NiTaF6 [Fm-3m], on the lattice of PdTaF6 by r2SCAN -> average DOS within approximately ±0.2 eV of the Fermi level 1.605 states/eV per atom, spin polarization near E<sub>F</sub> -69.90 %, maximum local spin moment 1.081 μ_B
Hf<sub>3</sub>RhFe<sub>2</sub>Al<sub>3</sub> [P-62m] by PBEsol (remark: without LO-TO splitting) -> top zone-centre optical mode 355 cm-1
La<sub>3</sub>YLu<sub>2</sub>O<sub>9</sub> [P3m1], -3% biaxial strain in the (10-10) plane by r2SCAN -> E<sub>strain</sub> 8.765 meV/atom, mean in-plane stress σ<sub>∥</sub> (positive = tensile) -3.244 GPa
KUCuS3 [Cmcm], +1.5% uniaxial strain along [001], other dimensions held by AM05 -> average DOS within approximately ±0.4 eV of the Fermi level 1.025 states/eV per atom, spin polarization near E<sub>F</sub> 97.74 %, maximum local spin moment 1.985 μ_B
BaYSb [I4/mmm] by PET-MAD-S 1.6 (machine-learned potential) -> V/N 36.0 Å3/atom
CrPd<sub>2</sub>Au<sub>6</sub> [C2/m] by MACE-MPA-0 (machine-learned potential) -> bulk modulus 140 GPa
RuAl<sub>5</sub>Cu<sub>2</sub> [P-6m2] by PET-OMat-S (machine-learned potential) -> V/N 14.7 Å3/atom
BaHfNb<sub>2</sub>O<sub>8</sub> [P-3m1] by HSE06 -> ΔE<sub>f</sub> -3.13 eV atom⁻¹
MgLa<sub>3</sub>Ru [Pm-3m] by LDA -> average DOS within approximately ±0.2 eV of the Fermi level 0.966 states/eV per atom
C17H15NO4 [P1] by HSE06+D3(BJ) -> computed band-gap energy 3.36 eV
C<sub>4</sub>H<sub>5</sub>N<sub>3</sub>O<sub>5</sub> [P-1], -2.4% biaxial strain in the (001) plane by LDA -> computed band-gap energy 2.55 eV
Sc<sub>5</sub>CoGa<sub>4</sub> [P4/mmm], -2% biaxial strain in the (001) plane by PBEsol -> V/N 17.3 Å3/atom
MnFe2Pt [I-4m2] by PBEsol (remark: not the ground state) -> ρ 12.99 g/cc, mean NN distance 2.532 Å, unit cell dimension a 3.581 Å, lattice parameter c 7.212 Å, avg. NN distance at the Mn site (12 neighbors) 2.538 Å
TaIrCo6 [P4/mmm] by TM -> average DOS within approximately ±0.2 eV of the Fermi level 1.182 states/eV per atom, spin polarization near E<sub>F</sub> -10.52 %, maximum local spin moment 1.213 μ_B
Pb<sub>2</sub>Sn<sub>2</sub>HgS<sub>5</sub> [Cm], +1.5% biaxial strain in the (001) plane, other dimensions held by HSEsol -> computed band-gap energy 0.96 eV
Ni<sub>2</sub>Cu<sub>4</sub>Al<sub>9</sub> [P-3m1], at 15 GPa by optB88-vdW -> computed band-gap energy 0.00 eV
GaIn<sub>5</sub>As<sub>3</sub>Sb<sub>3</sub> [Pmm2] by LDA -> computed band-gap energy 0.00 eV
LiFeI<sub>4</sub> [P2/m], spins alternating (100) planes by HSE06 (remark: doubtful: a label or description may not fit the structure that was computed) -> maximum local spin moment 3.893 μ_B
CoAgCu<sub>6</sub> [Pmm2] by r2SCAN -> V/N 12.2 Å3/atom
MgSc<sub>2</sub>SiO<sub>6</sub> [P-6m2] by HSE06 -> ΔE<sub>f</sub> -3.10 eV atom⁻¹
PbAg<sub>2</sub>AlSe<sub>4</sub> [I222] by LDA -> average DOS within approximately ±0.2 eV of the Fermi level 0.294 states/eV per atom
NbIr<sub>2</sub>Cu<sub>3</sub>Al<sub>2</sub> [P3m1] by r2SCAN -> ΔE<sub>f</sub> -0.33 eV atom⁻¹
BaSrPbF<sub>6</sub> [Imm2] by r2SCAN -> V/N 17.7 Å3/atom
VRu<sub>3</sub> [Pm-3m], on the lattice of VCo3 by LDA -> average DOS within approximately ±0.2 eV of the Fermi level 0.813 states/eV per atom, mean magnitude of the group velocity on the Fermi surface 6.126 10⁵ m/s